Computed values

Calculations on a magnesium dopant on a zinc site (site 1 of 2) in tetragonal ordered Cd0.25Hg0.375Zn0.375S (P-4, #81) (sublattice concentration 1/6) with SevenNet-l3i5 (machine-learned potential) yield an energy of substitution of -1.15 eV.
With DFT-PBEsol, we obtain for orthorhombic SnIr4P11 (Pmm2, #25) (dopants close together) a pair interaction energy (negative = attractive) of 0.078 eV.
With vdW-DF2, we obtain for orthorhombic Cu3PtY4 (Pmm2, #25) a ΔHf of -0.65 eV atom⁻¹.
Calculations on TaNbMo2As8 (Pm) with mBEEF (remark: doubtful: it includes the strain energy of another functional's geometry) yield a ΔHf of -0.40 eV atom⁻¹.
Calculations on a neutral bromine-on-bismuth antisite defect in tetragonal BiSr4Te2Br (I4/mmm, #139) (simulation box of 32 atoms) with optB88-vdW yield a calculated largest energy gap near the Fermi level of 1.169 eV and a calculated gap between the highest occupied and lowest unoccupied levels of 0.000 eV.
Calculations on the neutral zinc vacancy (6-fold site) in hexagonal Zn2Ca (P6_3/mmc, #194) (36-atom cell, Zn-rich growth conditions) with DFT-r2SCAN yield a ΔEf of 1.60 eV.
Calculations on orthorhombic Sn2In6Ag2Au3Cu3 (Fmm2, #42) with DFT-PBEsol yield a ΔHf of -0.07 eV atom⁻¹.
With r2SCAN+rVV10, we obtain for triclinic PtSCl2 (P-1, #2) a calculated density of 5.454 g/cc, an average nearest-neighbour interatomic distance of 2.196 Å, a unit-cell edge length b of 6.514 Å, a c-axis lattice parameter of 7.491 Å and an average distance from S to its 4 nearest neighbors of 2.388 Å.
With r2SCAN+rVV10, we obtain for tetragonal ordered In0.6Ga0.4As0.4Sb0.6 (I-4m2, #119) an average volume per atom of 29.5 Å³ per atom.
With r2SCAN+D3(BJ)+SOC, we obtain for monoclinic InSiTe3 (C2/m, #12) (remark: doubtful: it includes the strain energy of another functional's geometry) a ΔHf of -0.29 eV atom⁻¹.
With PBEsol+U, we obtain for tetragonal Tb2Ba3O5Cl2 (I4/mmm, #139) a calculated gap between the highest occupied and lowest unoccupied levels of 3.355 eV.
Calculations on a (110) film of CaYS2 (about 11 Å thick ({100} on the underlying cubic axes), with Ba for the outermost Ca) with SOGGA yield a DOS near EF (about ±0.2 eV) of 0.553 states/eV per atom.
With DFT-HSE06, we obtain for the orthorhombic ordered Cd0.4Zn0.6S0.6Se0.4(1 0 0) surface (Imm2, #44) (6.0 Å slab) a conduction band minimum below the vacuum level of 3.57 eV.
Calculations on trigonal Ni2Co3Fe (P3m1, #156) with DFT-PBEsol yield an elastic stiffness c13 of 120.0 GPa, an elastic stiffness c33 of 421.0 GPa, an elastic stiffness c44 of 70.04 GPa, a maximum local spin moment of 2.244 μB, a Poisson's ratio (Voigt–Reuss–Hill average) of 0.316 and a speed of sound (longitudinal, polycrystalline) of 6.055 km s⁻¹.
Calculations on GeSi3C3Sn (P3m1) with SCAN+rVV10 yield a ΔHf of 0.38 eV atom⁻¹.
With DFT-r2SCAN, we obtain for a nickel dopant on a silicon site in Zn2SiO4-V (Imma, #74) (sublattice concentration 1/4) an energy of substitution of 7.44 eV.
Calculations on the tetragonal RuHf2Si2(1 0 0) surface (P4/mbm, #127) (15.6 Å slab) with HSE12s yield a workfunction of 4.17 eV.
With DFT-r2SCAN, we obtain for the orthorhombic CaBaSi(1 0 0) surface (Pnma, #62) (4.2 Å slab) a calculated minimum vertical band gap of 0.603 eV.
With DFT-PBEsol, we obtain for monoclinic Ag7Pd5 (C2/m, #12) an average volume per atom of 15.7 Å³ per atom.
Calculations on YGaF6 (Fm-3m) with r2SCAN+D3(BJ)-ATM yield a calculated minimum vertical band gap of 7.635 eV.
With HSE06+D3(BJ), we obtain for the neutral oxygen vacancy (next to 1 Sb) in monoclinic USb2O6 (C2/m, #12) (simulation box of 36 atoms) a calculated largest energy gap near the Fermi level of 1.356 eV and a calculated gap between the highest occupied and lowest unoccupied levels of 1.300 eV.
Calculations on orthorhombic Fe2Mo3Cr (Amm2, #38) with MACE-MPA-0 (machine-learned potential) yield an average volume per atom of 13.9 Å³ per atom.
With PET-MAD-S 1.6 (machine-learned potential), we obtain for monoclinic ReMoTiS6 (Cm, #8) (remark: doubtful: it includes the strain energy of another functional's geometry) a ΔHf of -0.99 eV atom⁻¹.
Calculations on RbTlIn2I4 (P2/m) with DFT-HSE06 yield a calculated band gap of 2.64 eV.